According to r²SCAN with semicore states, an In atom (bonded to 5 O at 2.07 to 2.38 Å) in InGaZnO4 quenched into the amorphous state at 270 K ps⁻¹ (pristine, quenched model 1) (remark: such values missed their lab check, which had only other elements; a learned potential made the glass) has a C_Q (e²qQ/h) of ¹¹⁵In of 234 MHz.